{"formula": "Cs2GeICl3", "sg": "Pnma", "xc": "r2SCAN+rVV10", "bulk modulus [GPa]": 14}
{"formula": "Sc2WOs3", "sg": "P6_3/mmc", "xc": "LDA", "bulk modulus [GPa]": 251}
{"formula": "NdScTe6", "sg": "Pm", "xc": "r2SCAN+rVV10", "bulk modulus [GPa]": 26}
{"formula": "LiLuTiO4", "sg": "Pnma", "xc": "r²SCAN", "bulk modulus [GPa]": 118}